- orthorhombic perovskite lanthanum vanadite: r²SCAN ρ 6.56 g/cm^3, energy relative to the most stable decomposition products -53 meV atom⁻¹, cohesion energy 6.71 eV/atom
- IrVO₅ (space group No. 15): r2SCAN+U ρ 5.86 g/cm^3, energy relative to the most stable decomposition products 54 meV atom⁻¹, total density of states (TDOS) at EF 0.11 per eV per atom
- ScAuPb (space group No. 216): r²SCAN ρ 10.49 g/cm^3, energy relative to the most stable decomposition products -40 meV atom⁻¹, cohesion energy 4.08 eV/atom
- MoCr₂₂C₆ (space group No. 225): r²SCAN ρ 7.08 g/cm^3, energy relative to the most stable decomposition products 128 meV atom⁻¹, cohesion energy 4.30 eV/atom, total density of states (TDOS) at EF 0.60 per eV per atom
- CuMg₂V₂O₈ (space group No. 14): r2SCAN+U ρ 3.95 g/cm^3, energy relative to the most stable decomposition products 3 meV atom⁻¹
- Th4CS3 (space group Cmmm): r²SCAN ρ 9.53 g/cm^3, energy relative to the most stable decomposition products 21 meV atom⁻¹, cohesion energy 6.72 eV/atom, total density of states (TDOS) at EF 0.60 per eV per atom
- Mn₃AlC (space group No. 221): r²SCAN ρ 5.46 g/cm^3, energy relative to the most stable decomposition products -8 meV atom⁻¹, cohesion energy 4.36 eV/atom, total density of states (TDOS) at EF 0.52 per eV per atom
- Ba₂CuGeSi₂ (space group No. 69): r²SCAN ρ 5.02 g/cm^3, energy relative to the most stable decomposition products 1 meV atom⁻¹, cohesion energy 4.06 eV/atom, total density of states (TDOS) at EF 0.16 per eV per atom
- AgBiTe2 (space group R-3m): r2SCAN+rVV10 ρ 8.18 g/cm^3, energy relative to the most stable decomposition products 13 meV atom⁻¹, cohesion energy 2.87 eV/atom, total density of states (TDOS) at EF 0.04 per eV per atom [experimental value: AgBiTe2 (phase not stated): density = 8.14 g/cm³ (X-ray density)]
- Rb2NaGaF6 (space group Fm-3m): r²SCAN ρ 4.27 g/cm^3, energy relative to the most stable decomposition products -51 meV atom⁻¹, cohesion energy 4.16 eV/atom
- HfNb₂B₄ (space group No. 71): r²SCAN ρ 8.99 g/cm^3, energy relative to the most stable decomposition products 12 meV atom⁻¹, cohesion energy 7.22 eV/atom, total density of states (TDOS) at EF 0.14 per eV per atom
- Ag₃BiO₄ (space group No. 194): r²SCAN ρ 7.74 g/cm^3, energy relative to the most stable decomposition products 153 meV atom⁻¹, cohesion energy 3.15 eV/atom, total density of states (TDOS) at EF 0.46 per eV per atom
- dicalcium germanide (Ca₂Ge) (space group No. 62): r²SCAN ρ 3.04 g/cm^3, energy relative to the most stable decomposition products -74 meV atom⁻¹, cohesion energy 3.41 eV/atom
- bismuth antimonide (BiSb) (space group No. 160): r2SCAN+rVV10 ρ 8.28 g/cm^3, energy relative to the most stable decomposition products -8 meV atom⁻¹, cohesion energy 2.69 eV/atom [experimental value: BiSb (R-3m): density = 8.392 g/cm³ (284.15 K, specific gravity of Bi-Sb alloy)]
- Ba₂AgGa₇ (space group No. 115), NM calculation: r²SCAN ρ 6.40 g/cm^3, cohesion energy 3.15 eV/atom, total density of states (TDOS) at EF 0.336 per eV per atom
- Ca3V10O25 (space group P1): r2SCAN+U ρ 3.56 g/cm^3, energy relative to the most stable decomposition products 56 meV atom⁻¹
- MgCu4Sn-type LaMgNi₄: BEEF-vdW ρ 7.09 g/cm^3, energy relative to the most stable decomposition products -21 meV atom⁻¹, total density of states (TDOS) at EF 1.00 per eV per atom
- Ti3W2MoB4 (space group Amm2): r²SCAN ρ 9.48 g/cm^3, energy relative to the most stable decomposition products 31 meV atom⁻¹, cohesion energy 6.73 eV/atom, total density of states (TDOS) at EF 0.26 per eV per atom
- AgInI₄ (space group No. 13): r2SCAN+rVV10 ρ 5.69 g/cm^3, energy relative to the most stable decomposition products 46 meV atom⁻¹, cohesion energy 2.39 eV/atom
- TcNi (space group No. 123): r²SCAN ρ 10.54 g/cm^3, energy relative to the most stable decomposition products 126 meV atom⁻¹, cohesion energy 5.40 eV/atom, total density of states (TDOS) at EF 0.92 per eV per atom
- Zr₅Sn₃ (space group No. 193): GGA-PBEsol ρ 7.63 g/cm^3, energy relative to the most stable decomposition products -23 meV atom⁻¹, total density of states (TDOS) at EF 0.51 per eV per atom
- YTa₃N₆ (space group No. 206): r²SCAN ρ 9.55 g/cm^3, energy relative to the most stable decomposition products 44 meV atom⁻¹, cohesion energy 7.06 eV/atom
- 1T-ZrSe2 (space group P-3m1): r2SCAN+rVV10 ρ 5.38 g/cm^3, energy relative to the most stable decomposition products -127 meV atom⁻¹, cohesion energy 5.36 eV/atom [experimental value: density = 5.48 g/cm³ (hexagonal), cohesive energy = 5.09 eV per atom (heats of formation)]
- ZnSn2O5 (space group Cmcm): r²SCAN ρ 6.08 g/cm^3, energy relative to the most stable decomposition products 85 meV atom⁻¹, cohesion energy 4.50 eV/atom